Calculated properties

1. thallium bismuth diselenide in R-3m: r²SCAN+rVV10 rms vibrational amplitude of thallium along a single axis at T = 298 K 0.148 Å, rms vibrational amplitude of bismuth along a single axis at T = 298 K 0.112 Å, rms vibrational amplitude of selenium along a single axis at T = 298 K 0.102 Å
2. Mg3As2 in Ia-3: r²SCAN rms vibrational amplitude of magnesium along a single axis at T = 298 K 0.107 Å, rms vibrational amplitude of arsenic along a single axis at T = 298 K 0.094 Å